Relaxed structures from a DFT study of these cases:
- the reaction Zr(Me2amd)2* + F* + H(Me2amd)(g) → Zr(Me2amd)3* + HF(g) (Me2amd = N,N'-dimethylacetamidinate) at a top Zr atom (originally bonded to 6 F; already out on the surface, 6.4 Å from its lattice site) on fluorinated monoclinic ZrO2(-111), with 18.0 F per nm²
- the reaction Zr(Me2amd)3* + F* → Zr vacancy + ZrF(Me2amd)3(g) (Me2amd = N,N'-dimethylacetamidinate) at a top Zr atom (originally bonded to 6 F; already out on the surface, 6.4 Å from its lattice site) on fluorinated monoclinic ZrO2(-111), with 18.0 F per nm²
- the reaction Zr* + 4 F* → Zr vacancy + ZrF4(g) at a top Zr atom (originally bonded to 6 F; already out on the surface, 6.4 Å from its lattice site) on fluorinated monoclinic ZrO2(-111), with 18.0 F per nm²
- the reaction Zr* + 4 F* + 3 H(Me2amd)(g) → Zr vacancy + ZrF(Me2amd)3(g) + 3 HF(g) (Me2amd = N,N'-dimethylacetamidinate) at a top Zr atom (originally bonded to 6 F; already out on the surface, 6.4 Å from its lattice site) on fluorinated monoclinic ZrO2(-111), with 18.0 F per nm²
- a top Zr atom (originally bonded to 6 F; already out on the surface, 6.4 Å from its lattice site) carrying 2 Me2amd (the surface has 2 F fewer; Me2amd = N,N'-dimethylacetamidinate) on fluorinated monoclinic ZrO2(-111), with 18.0 F per nm²
- a top Zr atom (originally bonded to 6 F; already out on the surface, 6.4 Å from its lattice site) carrying 3 Me2amd (the surface has 3 F fewer; Me2amd = N,N'-dimethylacetamidinate) on fluorinated monoclinic ZrO2(-111), with 18.0 F per nm²

They can include metastable forms and reference structures, such as a clean host or a free molecule. Learned potentials proposed many of the starting structures, and made any amorphous part.

A slab (C12F45H27N6O48Zr36), relaxed in r2SCAN+rVV10 with the first 48 atoms held:
174
Lattice="11.9703 0 0 -4.9808 11.1149 0 0 0 30" pbc="T T F"
F 9.416 1.998 6.005
F 3.769 5.708 6.004
F -1.879 9.416 6
F 6.556 1.361 6.582
F 0.907 5.067 6.582
F 7.224 8.771 6.582
F 2.499 2.951 6.812
F 8.819 6.657 6.812
F 3.168 10.36 6.813
F -0.054 2.424 6.918
F 6.268 6.127 6.92
F 0.618 9.832 6.919
F 1.662 0.015 7.116
F 7.983 3.722 7.116
F 2.332 7.427 7.116
F 10.669 0.321 7.457
F 5.018 4.027 7.457
F -0.633 7.733 7.457
Zr 9.733 2.516 7.792
Zr 4.082 6.221 7.793
Zr -1.568 9.925 7.79
O 4.276 0.652 7.855
O -1.375 4.358 7.854
O 4.945 8.062 7.856
Zr 6.382 0.217 8.083
Zr 0.73 3.923 8.081
Zr 7.05 7.628 8.082
Zr 3.832 2.529 8.253
Zr -1.818 6.235 8.253
Zr 4.502 9.94 8.254
F 8.421 0.907 8.529
F 2.77 4.612 8.528
F -2.88 8.319 8.529
Zr 0.496 0.382 8.725
Zr 6.815 4.087 8.724
Zr 1.165 7.793 8.724
F 1.828 2.098 8.913
F 8.149 5.802 8.914
F 2.499 9.507 8.915
O 5.924 2.207 8.965
O 0.273 5.912 8.964
O 6.593 9.617 8.966
O -0.662 2.122 9.224
O 5.658 5.827 9.225
O 0.008 9.533 9.225
O 8.57 3.279 9.473
O 2.92 6.984 9.473
O -2.73 10.69 9.473
O 3.828 2.959 10.211
O -1.799 6.612 10.198
O 4.522 10.378 10.204
O 6.624 0.239 10.512
O 0.983 3.919 10.537
O 7.342 7.666 10.514
O 0.232 0.276 10.821
O 6.544 4.007 10.835
O 0.896 7.706 10.841
Zr -0.063 5.692 11.128
Zr 5.498 2.044 11.152
Zr 6.212 9.449 11.174
Zr 6.041 6.079 11.306
O 4.928 7.883 11.271
O 4.221 0.471 11.361
Zr -0.324 2.291 11.355
Zr 0.391 9.781 11.361
O 9.647 1.74 11.498
Zr 8.592 3.557 11.533
O -1.366 4.109 11.511
O 4.084 5.45 11.531
Zr 2.963 7.246 11.521
O -1.577 9.158 11.576
Zr -2.707 10.959 11.551
Zr 8.415 0.15 11.72
Zr -2.859 7.574 11.715
Zr 2.797 3.877 11.809
O 8.125 5.625 12.012
O 2.467 9.337 12.038
O 1.742 1.944 12.077
O 7.259 1.966 12.335
O 1.709 5.672 12.345
O -3.984 9.382 12.398
O -1.141 6.624 12.625
O 4.513 2.991 12.747
O 5.185 10.382 12.732
O -0.475 1.573 13.413
O 6.083 6.366 13.361
O 0.53 10.184 13.415
O 3.383 7.536 13.571
O 8.594 3.713 13.686
O -2.437 11.083 13.722
O -3.175 7.354 13.848
O 8.115 0.123 13.911
F 0.875 7.587 13.935
O 2.322 3.675 13.955
Zr 7.796 5.545 14.132
Zr 1.384 1.757 14.189
Zr 2.289 9.248 14.156
F 0.038 5.042 14.275
Zr 7.644 2.087 14.485
Zr 10.278 0.159 14.63
F 5.545 1.452 14.579
F 6.364 3.873 14.636
Zr -1.123 6.864 14.592
F 6.459 8.724 14.592
Zr -3.414 9.274 14.687
Zr 4.283 3.427 14.824
Zr 1.947 5.772 14.759
O -1.355 8.831 14.846
O 4.027 5.406 14.858
Zr 4.947 7.238 14.994
F -4.634 10.993 15.036
Zr -0.654 10.788 15.131
F 4.21 9.396 15.172
F 3.218 1.705 15.39
O 9.411 1.744 15.398
F -2.474 5.589 15.471
F 6.714 6.163 15.737
F 0.585 2.391 15.816
F 2.644 7.504 15.798
F 1.143 9.715 15.763
F 0.249 6.618 16.083
F -2.486 10.526 16.155
F -3.653 8.273 16.336
F 2.06 4.728 16.366
F 7.154 1.923 16.453
F 4.774 3.364 16.679
F 4.765 0.266 16.9
F 4.98 7.477 16.895
N 5.593 11.044 17.117
H 0.556 0.685 17.227
H 7.449 10.06 17.499
N 3.442 10.656 17.608
Zr 9.001 1.739 17.662
N 8.61 3.886 17.697
C 6.953 11.014 17.678
H 0.673 4.064 17.816
H 6.572 4.284 17.766
C 4.689 10.307 17.829
N -1.25 3.198 17.884
H 7.571 5.73 17.855
H 2.322 8.918 17.995
C 9.868 4.193 18.054
H 1.432 10.445 18.081
C 7.498 4.687 18.171
H 0.625 2.4 18.333
H -2.41 6.297 18.31
C 2.375 9.963 18.314
H 5.483 1.955 18.356
C 0.097 3.346 18.399
H -0.708 5.785 18.355
C -1.725 5.518 18.639
H 6.051 8.864 18.652
H 11.91 0.067 18.756
C 5.101 9.333 18.886
H 4.351 8.557 18.997
N 7.359 1.679 19.19
C 5.934 1.843 19.337
H 7.424 4.664 19.267
H 0.098 3.664 19.449
H 2.531 9.995 19.399
H -1.766 5.472 19.732
H 5.474 0.97 19.818
N 9.449 1.424 19.849
H 5.191 9.873 19.834
H 5.682 2.731 19.93
C 8.174 1.602 20.218
H -0.494 1.427 20.292
C 10.523 1.506 20.81
H 10.535 2.458 21.356
H 10.485 0.698 21.551
C 7.702 1.716 21.636
H 6.98 0.923 21.844
H 7.176 2.662 21.778
H 8.515 1.65 22.353

A slab (C12F45H27N6O48Zr36), relaxed in r2SCAN+rVV10 with the first 48 atoms held:
174
Lattice="11.9703 0 0 -4.9808 11.1149 0 0 0 30" pbc="T T F"
F 9.416 1.998 6.005
F 3.769 5.708 6.004
F -1.879 9.416 6
F 6.556 1.361 6.582
F 0.907 5.067 6.582
F 7.224 8.771 6.582
F 2.499 2.951 6.812
F 8.819 6.657 6.812
F 3.168 10.36 6.813
F -0.054 2.424 6.918
F 6.268 6.127 6.92
F 0.618 9.832 6.919
F 1.662 0.015 7.116
F 7.983 3.722 7.116
F 2.332 7.427 7.116
F 10.669 0.321 7.457
F 5.018 4.027 7.457
F -0.633 7.733 7.457
Zr 9.733 2.516 7.792
Zr 4.082 6.221 7.793
Zr -1.568 9.925 7.79
O 4.276 0.652 7.855
O -1.375 4.358 7.854
O 4.945 8.062 7.856
Zr 6.382 0.217 8.083
Zr 0.73 3.923 8.081
Zr 7.05 7.628 8.082
Zr 3.832 2.529 8.253
Zr -1.818 6.235 8.253
Zr 4.502 9.94 8.254
F 8.421 0.907 8.529
F 2.77 4.612 8.528
F -2.88 8.319 8.529
Zr 0.496 0.382 8.725
Zr 6.815 4.087 8.724
Zr 1.165 7.793 8.724
F 1.828 2.098 8.913
F 8.149 5.802 8.914
F 2.499 9.507 8.915
O 5.924 2.207 8.965
O 0.273 5.912 8.964
O 6.593 9.617 8.966
O -0.662 2.122 9.224
O 5.658 5.827 9.225
O 0.008 9.533 9.225
O 8.57 3.279 9.473
O 2.92 6.984 9.473
O -2.73 10.69 9.473
O 3.828 2.958 10.211
O -1.799 6.612 10.198
O 4.522 10.378 10.203
O 6.624 0.239 10.513
O 0.983 3.919 10.536
O 7.342 7.666 10.514
O 0.232 0.277 10.821
O 6.544 4.007 10.835
O 0.896 7.706 10.841
Zr -0.063 5.692 11.128
Zr 5.498 2.044 11.152
Zr 6.212 9.449 11.174
Zr 6.041 6.079 11.306
O 4.928 7.882 11.273
O 4.221 0.471 11.362
Zr -0.325 2.292 11.355
Zr 0.391 9.781 11.363
O 9.647 1.74 11.497
Zr 8.592 3.557 11.534
O -1.366 4.109 11.512
O 4.084 5.45 11.53
Zr 2.963 7.246 11.52
O -1.577 9.158 11.576
Zr -2.706 10.959 11.551
Zr 8.414 0.15 11.719
Zr -2.859 7.574 11.715
Zr 2.798 3.877 11.809
O 8.126 5.626 12.012
O 2.468 9.336 12.038
O 1.742 1.945 12.078
O 7.259 1.966 12.334
O 1.709 5.672 12.345
O -3.984 9.382 12.397
O -1.141 6.625 12.625
O 4.516 2.993 12.747
O 5.185 10.382 12.73
O -0.476 1.571 13.412
O 6.082 6.361 13.363
O 0.529 10.182 13.415
O 3.383 7.533 13.572
O 8.591 3.713 13.685
O -2.438 11.083 13.722
O -3.175 7.354 13.849
O 8.115 0.123 13.909
F 0.875 7.587 13.935
O 2.324 3.675 13.953
Zr 7.796 5.544 14.133
Zr 1.384 1.757 14.188
Zr 2.29 9.247 14.157
F 0.039 5.043 14.273
Zr 7.642 2.085 14.486
Zr 10.28 0.163 14.626
F 5.54 1.451 14.576
F 6.366 3.872 14.65
Zr -1.122 6.863 14.592
F 6.459 8.724 14.584
Zr -3.414 9.274 14.687
Zr 4.283 3.427 14.825
Zr 1.948 5.774 14.758
O -1.355 8.831 14.849
O 4.029 5.406 14.862
Zr 4.948 7.239 14.994
F -4.634 10.993 15.038
Zr -0.654 10.788 15.133
F 4.213 9.397 15.17
F 3.215 1.705 15.39
O 9.409 1.746 15.396
F -2.472 5.588 15.47
F 6.718 6.169 15.738
F 0.58 2.396 15.811
F 2.642 7.508 15.797
F 1.145 9.718 15.764
F 0.249 6.616 16.084
F -2.487 10.527 16.155
F -3.662 8.28 16.338
F 2.062 4.728 16.364
F 7.148 1.897 16.45
F 4.768 3.355 16.681
F 4.764 0.264 16.904
F 4.978 7.478 16.895
N 5.599 11.055 17.122
H 0.555 0.714 17.229
H -4.507 10.089 17.508
N 3.453 10.646 17.611
Zr 8.994 1.733 17.662
N 8.575 3.876 17.689
C 6.96 11.04 17.683
H 0.636 4.108 17.801
H 6.533 4.259 17.759
C 4.703 10.309 17.833
N -1.275 3.217 17.874
H 7.522 5.71 17.869
C 9.829 4.199 18.046
H 2.345 8.9 17.996
H 1.444 10.42 18.08
C 7.456 4.662 18.171
H 0.611 2.443 18.316
H -2.452 6.305 18.255
C 2.39 9.945 18.315
H 5.485 1.997 18.365
C 0.072 3.382 18.385
H -0.757 5.791 18.412
C -1.789 5.529 18.636
H 6.07 8.862 18.637
H 11.914 0.097 18.761
C 5.127 9.338 18.887
H 4.375 8.567 19.019
N 7.353 1.658 19.193
C 5.927 1.812 19.339
H 7.38 4.625 19.267
H 0.072 3.699 19.436
H 2.543 9.978 19.4
H 5.462 0.905 19.745
H -1.903 5.499 19.725
N 9.447 1.427 19.848
H 5.242 9.883 19.829
H 5.67 2.651 19.998
C 8.17 1.591 20.219
H -0.496 1.496 20.287
C 10.52 1.516 20.809
H 10.495 2.445 21.393
H 10.518 0.678 21.519
C 7.703 1.715 21.638
H 6.886 1.015 21.82
H 7.3 2.718 21.804
H 8.499 1.534 22.355

A slab (C12F45H27N6O48Zr36), relaxed in r2SCAN+rVV10 with the first 48 atoms held:
174
Lattice="11.9703 0 0 -4.9808 11.1149 0 0 0 30" pbc="T T F"
F 9.416 1.998 6.005
F 3.769 5.708 6.004
F -1.879 9.416 6
F 6.556 1.361 6.582
F 0.907 5.067 6.582
F 7.224 8.771 6.582
F 2.499 2.951 6.812
F 8.819 6.657 6.812
F 3.168 10.36 6.813
F -0.054 2.424 6.918
F 6.268 6.127 6.92
F 0.618 9.832 6.919
F 1.662 0.015 7.116
F 7.983 3.722 7.116
F 2.332 7.427 7.116
F 10.669 0.321 7.457
F 5.018 4.027 7.457
F -0.633 7.733 7.457
Zr 9.733 2.516 7.792
Zr 4.082 6.221 7.793
Zr -1.568 9.925 7.79
O 4.276 0.652 7.855
O -1.375 4.358 7.854
O 4.945 8.062 7.856
Zr 6.382 0.217 8.083
Zr 0.73 3.923 8.081
Zr 7.05 7.628 8.082
Zr 3.832 2.529 8.253
Zr -1.818 6.235 8.253
Zr 4.502 9.94 8.254
F 8.421 0.907 8.529
F 2.77 4.612 8.528
F -2.88 8.319 8.529
Zr 0.496 0.382 8.725
Zr 6.815 4.087 8.724
Zr 1.165 7.793 8.724
F 1.828 2.098 8.913
F 8.149 5.802 8.914
F 2.499 9.507 8.915
O 5.924 2.207 8.965
O 0.273 5.912 8.964
O 6.593 9.617 8.966
O -0.662 2.122 9.224
O 5.658 5.827 9.225
O 0.008 9.533 9.225
O 8.57 3.279 9.473
O 2.92 6.984 9.473
O -2.73 10.69 9.473
O 3.847 3.007 10.195
O -1.803 6.63 10.208
O 4.523 10.401 10.197
O 6.627 0.207 10.485
O 0.982 3.929 10.528
O 7.353 7.649 10.537
O 0.251 0.292 10.814
O 6.553 4.018 10.798
O 0.906 7.735 10.837
Zr 5.533 2.027 11.139
Zr 6.198 9.422 11.141
Zr -0.097 5.709 11.157
O 4.902 7.87 11.186
O 4.211 0.452 11.257
Zr -0.316 2.308 11.336
Zr 0.402 9.782 11.31
Zr 6.041 6.053 11.378
O 9.689 1.743 11.513
Zr 2.966 7.28 11.505
Zr -2.697 10.983 11.51
Zr 8.562 3.527 11.571
O -1.357 4.108 11.56
O 4.095 5.458 11.639
O -1.577 9.179 11.615
Zr -2.852 7.564 11.746
Zr 8.414 0.201 11.752
Zr 2.797 3.875 11.762
O 1.747 2.003 12.099
O 8.15 5.612 12.071
O 2.5 9.353 12.076
O 7.28 1.962 12.23
O 1.684 5.706 12.326
O -3.984 9.427 12.382
O 4.403 2.74 12.726
O -1.142 6.644 12.66
O 5.178 10.347 12.684
F 6.071 4.47 13.255
O 6.237 6.871 13.332
O 0.624 10.357 13.335
O -0.376 1.525 13.42
O 3.352 7.515 13.598
O 2.56 0.024 13.736
O 8.604 3.648 13.768
O -3.171 7.428 13.92
O 8.263 0.283 13.998
O 2.501 3.844 13.96
F 0.819 7.721 13.971
Zr 7.735 5.548 14.146
Zr 1.469 1.912 14.207
Zr 2.297 9.31 14.18
Zr 10.451 0.111 14.535
F 0.11 5.309 14.515
Zr -3.41 9.401 14.537
Zr 2.121 5.9 14.633
Zr 4.589 3.597 14.651
Zr -1.168 7.002 14.69
F 6.447 9.141 14.656
O -1.395 9.067 14.792
F 5.857 1.607 14.876
O 4.204 5.545 14.927
Zr -0.584 10.957 14.875
Zr 7.975 2.176 14.975
Zr 5.042 7.411 14.965
F 4.159 9.412 15.12
F 3.415 1.769 15.169
F 0.635 0.14 15.251
F 6.737 3.949 15.396
F 9.451 5.575 15.428
O 9.794 1.73 15.567
F 0.734 2.784 15.73
F 6.827 6.466 15.738
F 1.186 10.086 15.713
F 2.451 7.732 15.762
F 1.952 5.224 16.4
F -0.257 7.128 16.388
F -3.567 8.879 16.384
F 4.513 3.375 16.581
F 5.609 10.73 16.567
F -0.965 10.956 16.765
F 4.955 7.632 16.87
N 7.768 2.393 17.271
H 7.916 4.476 17.437
N 7.908 0.178 17.538
H -0.524 5.328 17.736
H 3.219 9.24 17.734
H 2.091 1.051 17.761
C 7.224 1.257 17.823
Zr 9.928 1.276 17.792
H 6.311 3.86 17.806
C 7.377 3.659 17.907
H -2.247 5.076 17.907
H 1.525 9.732 17.861
H 2.064 3.41 18.006
H -3.934 10.76 17.974
N -1.114 3.337 18.111
C 2.547 10.006 18.115
N 0.06 1.456 18.175
C 1.245 0.654 18.332
H 5.276 1.979 18.288
C 0.066 2.784 18.347
C -1.279 4.764 18.286
H 6.106 9.105 18.352
C 6.033 1.319 18.715
C 1.3 3.501 18.781
H 5.607 0.333 18.866
H 7.645 3.643 18.965
H 1.132 4.559 18.959
H 2.647 10.038 19.203
H -1.227 5.064 19.342
C 5.776 9.405 19.344
N 5.142 10.698 19.255
H 1.565 0.581 19.381
H 6.336 1.73 19.683
H 1.693 3.032 19.686
H 5.078 8.635 19.691
N 9.359 1.534 19.947
H 6.647 9.412 20.009
C 9.882 0.347 20.294
H 9.166 3.553 20.39
C 9.293 2.606 20.913
H 10.206 2.694 21.514
H 8.448 2.493 21.605
C 5.227 11.089 21.708
H 5.207 10.009 21.836
H 11.213 0.322 21.962
H 9.511 0.436 22.406

A slab (C12F45H27N6O48Zr36), relaxed in r2SCAN+rVV10 with the first 48 atoms held:
174
Lattice="11.9703 0 0 -4.9808 11.1149 0 0 0 30" pbc="T T F"
F 9.416 1.998 6.005
F 3.769 5.708 6.004
F -1.879 9.416 6
F 6.556 1.361 6.582
F 0.907 5.067 6.582
F 7.224 8.771 6.582
F 2.499 2.951 6.812
F 8.819 6.657 6.812
F 3.168 10.36 6.813
F -0.054 2.424 6.918
F 6.268 6.127 6.92
F 0.618 9.832 6.919
F 1.662 0.015 7.116
F 7.983 3.722 7.116
F 2.332 7.427 7.116
F 10.669 0.321 7.457
F 5.018 4.027 7.457
F -0.633 7.733 7.457
Zr 9.733 2.516 7.792
Zr 4.082 6.221 7.793
Zr -1.568 9.925 7.79
O 4.276 0.652 7.855
O -1.375 4.358 7.854
O 4.945 8.062 7.856
Zr 6.382 0.217 8.083
Zr 0.73 3.923 8.081
Zr 7.05 7.628 8.082
Zr 3.832 2.529 8.253
Zr -1.818 6.235 8.253
Zr 4.502 9.94 8.254
F 8.421 0.907 8.529
F 2.77 4.612 8.528
F -2.88 8.319 8.529
Zr 0.496 0.382 8.725
Zr 6.815 4.087 8.724
Zr 1.165 7.793 8.724
F 1.828 2.098 8.913
F 8.149 5.802 8.914
F 2.499 9.507 8.915
O 5.924 2.207 8.965
O 0.273 5.912 8.964
O 6.593 9.617 8.966
O -0.662 2.122 9.224
O 5.658 5.827 9.225
O 0.008 9.533 9.225
O 8.57 3.279 9.473
O 2.92 6.984 9.473
O -2.73 10.69 9.473
O 3.837 2.984 10.203
O -1.81 6.618 10.211
O 4.535 10.385 10.175
O 6.606 0.248 10.495
O 1.005 3.929 10.538
O 7.352 7.647 10.518
O 0.239 0.281 10.821
O 6.536 4.021 10.832
O 0.888 7.699 10.838
Zr 5.509 2.042 11.144
Zr -0.069 5.71 11.13
Zr 6.237 9.414 11.114
O 4.921 7.872 11.23
O 4.206 0.455 11.31
Zr -0.315 2.299 11.346
Zr 6.046 6.076 11.374
Zr 0.364 9.778 11.355
O 9.679 1.747 11.524
Zr 8.594 3.594 11.522
O -1.343 4.117 11.466
Zr 2.97 7.258 11.524
O 4.104 5.438 11.633
O -1.59 9.156 11.615
Zr -2.713 10.962 11.561
Zr 8.39 0.183 11.655
Zr 2.781 3.857 11.798
Zr -2.884 7.559 11.772
O 2.442 9.342 11.988
O 1.735 1.957 12.115
O 8.102 5.627 12.075
O 7.296 2.012 12.302
O 1.715 5.682 12.375
O -4 9.38 12.4
O -1.147 6.629 12.646
O 5.166 10.348 12.616
O 4.412 2.82 12.712
O 6.163 6.571 13.418
O 0.519 10.26 13.419
O -0.404 1.544 13.45
O 8.802 3.737 13.609
O 3.408 7.601 13.585
O 8.132 0.109 13.771
O -2.506 11.112 13.75
F 6.261 4.023 13.87
O -3.183 7.372 13.932
F 0.906 7.631 13.901
O 2.356 3.691 13.987
Zr 2.319 9.329 14.108
Zr 1.427 1.772 14.255
F 0.052 5.067 14.306
Zr 7.806 5.484 14.263
Zr 10.35 0.045 14.418
Zr 7.859 2.196 14.477
Zr -1.11 6.898 14.608
F 6.376 8.966 14.588
F 5.833 1.542 14.733
Zr 4.416 3.463 14.707
Zr 1.978 5.815 14.708
Zr -3.417 9.325 14.744
O 4.035 5.423 14.885
O -1.351 8.874 14.887
Zr 4.961 7.28 15.051
Zr -0.582 10.809 15.17
F 3.395 1.715 15.299
F 4.136 9.51 15.277
F -4.659 11.088 15.276
O 9.45 1.479 15.371
F -2.436 5.626 15.527
F 7.651 3.703 15.813
F 6.62 6.088 15.804
F 1.205 9.701 15.763
F 2.76 7.407 15.857
F 0.324 6.726 16.036
F 0.862 2.433 16.07
F -2.423 10.598 16.182
F 1.907 4.72 16.375
F 8.199 8.406 16.388
F 5.115 3.357 16.484
F 4.926 0.297 16.905
F 5.167 7.78 16.887
H 9.655 2.963 17.322
H 10.575 0.685 17.421
H 8.976 4.518 17.783
H 7.042 10.858 17.819
C 9.743 3.782 18.033
N -0.889 4.314 17.983
H -2.502 6.448 18.09
C 11.274 0.431 18.228
Zr 1.161 3.486 18.171
H 5.082 5.009 18.174
H 3.669 6.05 18.167
H -1.143 7.576 18.23
H 1.593 7.476 18.287
C -0.585 5.524 18.465
H -2.853 11.068 18.548
N 2.735 1.941 18.562
C -1.571 6.648 18.614
N -0.087 1.627 18.738
N 3.252 4.081 18.677
C 4.141 5.219 18.688
H 5.46 1.699 18.815
N 0.691 5.628 18.781
C 3.668 2.839 18.883
H 3.798 0.181 19.044
H 9.514 3.384 19.033
H 5.724 10.998 18.984
C 2.794 0.607 19.107
C 1.28 6.887 19.16
C 5.005 2.469 19.439
H 5.667 3.33 19.49
H 4.375 5.56 19.705
H -1.805 6.818 19.669
H 2.166 6.703 19.767
H 0.596 7.502 19.754
C -0.087 1.948 20.013
H 2.477 0.59 20.161
N 0.598 3.072 20.245
H 4.884 2.057 20.445
H 10.132 1.071 20.89
H 11.604 0.141 21.129
C 11.201 1.155 21.091
H 1.254 4.636 21.412
C 0.675 3.719 21.527
H -0.31 4.001 21.921
H -0.635 1.616 22.066
H 1.177 3.102 22.283

A slab (C12F45H27N6O48Zr36), relaxed in r2SCAN+rVV10 with the first 48 atoms held:
174
Lattice="11.9703 0 0 -4.9808 11.1149 0 0 0 30" pbc="T T F"
F 9.416 1.998 6.005
F 3.769 5.708 6.004
F -1.879 9.416 6
F 6.556 1.361 6.582
F 0.907 5.067 6.582
F 7.224 8.771 6.582
F 2.499 2.951 6.812
F 8.819 6.657 6.812
F 3.168 10.36 6.813
F -0.054 2.424 6.918
F 6.268 6.127 6.92
F 0.618 9.832 6.919
F 1.662 0.015 7.116
F 7.983 3.722 7.116
F 2.332 7.427 7.116
F 10.669 0.321 7.457
F 5.018 4.027 7.457
F -0.633 7.733 7.457
Zr 9.733 2.516 7.792
Zr 4.082 6.221 7.793
Zr -1.568 9.925 7.79
O 4.276 0.652 7.855
O -1.375 4.358 7.854
O 4.945 8.062 7.856
Zr 6.382 0.217 8.083
Zr 0.73 3.923 8.081
Zr 7.05 7.628 8.082
Zr 3.832 2.529 8.253
Zr -1.818 6.235 8.253
Zr 4.502 9.94 8.254
F 8.421 0.907 8.529
F 2.77 4.612 8.528
F -2.88 8.319 8.529
Zr 0.496 0.382 8.725
Zr 6.815 4.087 8.724
Zr 1.165 7.793 8.724
F 1.828 2.098 8.913
F 8.149 5.802 8.914
F 2.499 9.507 8.915
O 5.924 2.207 8.965
O 0.273 5.912 8.964
O 6.593 9.617 8.966
O -0.662 2.122 9.224
O 5.658 5.827 9.225
O 0.008 9.533 9.225
O 8.57 3.279 9.473
O 2.92 6.984 9.473
O -2.73 10.69 9.473
O 3.836 2.94 10.212
O -1.804 6.657 10.201
O 4.525 10.404 10.196
O 1.009 3.934 10.537
O 7.337 7.631 10.545
O 6.66 0.232 10.558
O 0.233 0.313 10.82
O 6.556 4.008 10.822
O 0.897 7.703 10.846
Zr 6.204 9.438 11.146
Zr 5.539 2.039 11.169
Zr -0.093 5.729 11.158
Zr -0.251 2.36 11.285
O -1.4 4.158 11.332
Zr 6.035 6.071 11.343
O 4.915 7.864 11.252
O 4.248 0.458 11.357
Zr 0.411 9.771 11.354
Zr 8.621 3.54 11.483
Zr 2.966 7.241 11.52
Zr -2.685 10.983 11.529
O 9.76 1.749 11.616
O 4.079 5.434 11.561
O -1.575 9.162 11.592
Zr 8.46 0.149 11.794
Zr 2.83 3.838 11.834
Zr -2.849 7.573 11.763
O 1.766 1.895 12.108
O 8.094 5.572 12.101
O 2.492 9.302 12.058
O 7.352 2 12.335
O -3.971 9.414 12.319
O 1.677 5.658 12.368
O 4.538 2.946 12.714
O -1.179 6.63 12.683
O 5.164 10.285 12.692
F -0.209 2.762 13.355
O 6.033 6.439 13.411
O 0.501 10.056 13.401
O 3.302 7.403 13.612
F 8.839 3.722 13.684
O 2.659 0.008 13.81
O -3.267 7.451 13.92
O 8.092 0.023 13.962
O 2.458 3.733 13.997
F 0.783 7.571 14.15
Zr 7.678 5.53 14.185
Zr 2.221 9.187 14.183
O 0.209 0.172 14.285
Zr 1.426 1.817 14.307
F 0.025 5.248 14.502
Zr -3.517 9.485 14.511
Zr 7.553 2.024 14.614
O 6.553 3.871 14.587
Zr 2.058 5.747 14.614
O 5.644 1.419 14.725
Zr -1.247 6.979 14.714
F 6.36 8.839 14.682
Zr 5.283 10.922 14.727
F 9.751 1.748 14.761
Zr 4.552 3.357 14.863
O -1.523 8.963 14.958
O 4.084 5.364 15.1
Zr -0.562 10.901 15.056
Zr 4.898 7.195 15.167
F 4.063 9.246 15.261
F 3.22 1.737 15.446
F 9.396 5.555 15.427
F 6.797 6.386 15.82
F 2.586 7.445 15.825
F 1.217 9.91 15.811
F 0.642 2.39 15.941
F 1.627 5.136 16.447
F -3.757 9.748 16.385
F 7.811 1.811 16.492
F -0.336 6.896 16.505
F 5.501 10.84 16.619
F 4.856 3.249 16.753
F -0.989 10.867 16.913
F 4.983 7.562 17.03
H 9.071 3.754 17.436
H -1.985 8.473 17.758
H 9.118 5.44 17.962
N -1.031 4.472 18.15
H -0.254 1.292 18.181
H 10.092 1.97 18.208
H 2.585 2.536 18.172
C 9.497 4.442 18.176
Zr 0.621 5.929 18.411
H 0.265 9.511 18.376
C -0.312 3.406 18.524
H 1.949 10.004 18.503
N 1.585 7.925 18.581
C -0.891 2.032 18.661
H 4.001 4.42 18.664
N 0.947 3.716 18.779
H -3.172 7.674 18.793
C -2.171 8.128 18.774
H 4.918 5.899 18.861
N 2.823 6.117 18.853
C 1.207 9.286 18.869
C 1.948 2.715 19.047
C 2.738 7.429 19.031
H 4.102 9.064 19.007
H 9.102 4.145 19.158
C 4.015 5.374 19.184
N -1.133 7.213 19.167
H 1.514 1.758 19.344
H -2.204 9.026 19.403
H 10.992 1.761 19.717
C 3.769 8.285 19.696
H 2.601 3.047 19.857
H 1.072 9.465 19.946
H 4.634 7.711 20.015
H 4.103 5.172 20.261
C -0.978 6.795 20.401
N 0.1 6.009 20.533
H 3.328 8.782 20.563
H -2.94 7.061 21.202
C -1.902 7.159 21.523
H 1.325 4.716 21.571
C 0.406 5.278 21.733
H -1.751 8.205 21.802
H -0.375 4.553 22
H -1.74 6.542 22.402
H 0.566 5.934 22.597
